Simulation summary

Compound, Symmetry, Functional, Remark, Result
"tetragonal GeO2 (101) with a hexagonal AlB2 (0001) overlayer, fit 3", -, r²SCAN+rVV10 with HSE06 band edges, this method failed a lab check: a barrier's change between two metals on one substrate, Schottky barrier to the conduction band 0.0647 eV; Schottky barrier to the valence band 3.69 eV
α-Co2Si (001)/FeSi-type PdGa (100), -, r²SCAN+rVV10, -, work of separation (WoS) 3.03 J/m2; closest atomic contact across the interface 2.26 Å; contact potential 0.233 eV
Fm-3m ScN(100) on P-3m1 PtS2(0001), -, r²SCAN+rVV10, -, work of separation (WoS) 0.697 J/m2; closest atomic contact across the interface 2.80 Å; interface dipole potential step ΔV -1.21 eV
MoTeS/ZrSe2 heterobilayer, -, r²SCAN+rVV10 with HSE06 band edges, -, conduction-band offset (MoTeS minus ZrSe2) 0.173 eV
cubic ZnSe (100)/orthorhombic FeP2 (101), -, r²SCAN+rVV10, -, work of separation (WoS) 1.07 J/m2; closest atomic contact across the interface 2.28 Å; interface dipole potential step ΔV -0.388 eV
Fm-3m K2SiF6(110) on Pnma MoO3(100), -, r²SCAN+rVV10, -, work of separation (WoS) 0.230 J/m2; closest atomic contact across the interface 2.74 Å; interface dipole potential step ΔV 0.148 eV
"rhombohedral Ti8C5 (0001)/hexagonal GaN (0001)A, fit 2", -, r²SCAN+rVV10, this method failed a lab check: work of separation, work of separation (WoS) 4.86 J/m2
cubic BaZrO3 (100)/cubic Ge (100) heterojunction, -, r²SCAN+rVV10 with HSE06 band edges, -, valence-band offset (BaZrO3 minus Ge) -3.84 eV; conduction-band offset (BaZrO3 minus Ge) 0.171 eV
Mg1 O2 V1, Fd-3m, HSE, -, calculated band gap Eg 3.10 eV
"delafossite PtCoO2 (0001)/rhombohedral Al2O3 (01-12), fit 3", -, r²SCAN+rVV10, this method failed a lab check: work of separation, work of separation (WoS) 3.04 J/m2
Os in contact with InGaAs2 (001), -, r²SCAN, -, specific interfacial energy 1.83 J/m2
trigonal CaMg2Bi2 (0001) with a cubic CoSi2 (111) overlayer, -, r²SCAN+rVV10 with HSE06 band edges, this method failed a lab check: a barrier's change between two metals on one substrate, Schottky barrier to the conduction band 0.646 eV
"cubic BaF2 (111)/orthorhombic CsCuO (010), fit 4", -, r²SCAN+rVV10, -, work of separation (WoS) 0.258 J/m2; closest atomic contact across the interface 2.74 Å; interface dipole potential step ΔV 1.40 eV
"B1 LiF (100)/tetragonal BaZrN2 (001), fit 2", -, r²SCAN+rVV10, -, work of separation (WoS) 0.527 J/m2; closest atomic contact across the interface 2.17 Å; interface dipole potential step ΔV 0.959 eV
cubic NbC (100)/body-centered cubic Li (100), -, r²SCAN+rVV10, -, work of separation (WoS) 1.64 J/m2; closest atomic contact across the interface 2.06 Å; contact potential 0.534 eV
Ga3 Hf2 Lu2 N3 Ti2, Cmc2_1, r²SCAN, -, density 9.66 g cm⁻³; energy relative to competing phases 57 meV atom⁻¹; cohesive energy (E_coh) 5.75 eV per atom; density of states at the Fermi level 0.38 per eV per atom
C2/m TiO(001) on Fm-3m Ar(110), -, r²SCAN+rVV10 with HSE06 band edges, this method failed a lab check: a barrier's change between two metals on one substrate, Schottky barrier to the conduction band 2.95 eV; Schottky barrier to the valence band 7.46 eV
"rutile-type RuO2 (100)/monoclinic YTaO4 (001), fit 2", -, r²SCAN+rVV10, -, closest atomic contact across the interface 2.00 Å; interface dipole potential step ΔV -0.296 eV
orthorhombic LaScO3 (100)/cubic PbTe (110) heterojunction, -, r²SCAN+rVV10 with HSE06 band edges, -, valence-band offset (LaScO3 minus PbTe) -2.69 eV; conduction-band offset (LaScO3 minus PbTe) 2.77 eV
MgAl2S4/HfNCl heterobilayer, -, r²SCAN+rVV10, -, Eb 12.8 meV/Å^2; interfacial distance 3.46 Å; potential step due to the interface dipole 0.0242 eV
Ca3 O12 Ti2 Zn1 Zr2, P4_2, r²SCAN, -, formation enthalpy -3.30 eV per atom
wolframite-type ZnWO4 (110)/trigonal GeO2 (10-11), -, r²SCAN+rVV10, -, closest atomic contact across the interface 1.74 Å
cubic SiC2N4 (111) with a cubic HfRu (111) overlayer, -, r²SCAN+rVV10 with HSE06 band edges, this method failed a lab check: a barrier's change between two metals on one substrate, Schottky barrier to the conduction band 3.00 eV; Schottky barrier to the valence band 2.57 eV
P63/mmc Sr(10-11) on Pnma NiGe(011), -, r²SCAN+rVV10, -, work of separation (WoS) 2.09 J/m2; closest atomic contact across the interface 2.93 Å; contact potential -2.20 eV
β-Li3Sb (111) with a trigonal Ti6O (0001) overlayer, -, r²SCAN+rVV10 with HSE06 band edges, this method failed a lab check: a barrier's change between two metals on one substrate, Schottky barrier to the conduction band 0.224 eV; Schottky barrier to the valence band 0.804 eV
Mg1 O4 Si1 V1, Imma, HSE, -, calculated smallest direct gap 4.10 eV
cubic KMgF3 (100)/cubic GaP (100) heterojunction, -, r²SCAN+rVV10 with HSE06 band edges, -, valence-band offset (KMgF3 minus GaP) -4.76 eV; conduction-band offset (KMgF3 minus GaP) 2.82 eV
"InxGa1−xN (x = 0.125)/InxGa1−xN (x = 0.25), (10−10) orientation, at the in-plane lattice constant of GaN", -, HSE06 + spin-orbit coupling, this method failed a lab check: barrier for holes, valence-band offset (In0.125Ga0.875N minus In0.25Ga0.75N) -0.0509 eV
face-centered cubic Rh (100)/tetragonal InGaAs2 (001) [zincblende (100)], -, r²SCAN+rVV10, this method failed a lab check: work of separation, work of separation (WoS) 3.06 J/m2
α-Li3N (10-10)/rhombohedral KPrO2 (10-14) heterojunction, -, r²SCAN+rVV10 with HSE06 band edges, 4f levels left out, valence-band offset (Li3N minus KPrO2) 1.93 eV; conduction-band offset (Li3N minus KPrO2) -1.09 eV
CaCo2O4, Cmcm, r²SCAN, -, calculated band gap Eg 0.77 eV
F-43m ZnSe(100) on P42/nmc Zn3P2(001), -, r²SCAN+rVV10, -, work of separation (WoS) 1.62 J/m2; closest atomic contact across the interface 2.28 Å; interface dipole potential step ΔV 1.86 eV